Compound, Symmetry, System, Functional, Remark, Surface energy γ [J/m2]
(0 0 1)-oriented BeTlBr3 surface, C2/m, slab thickness = 21.7 Å, LDA, doubtful: it includes the strain energy of another functional's geometry, 0.09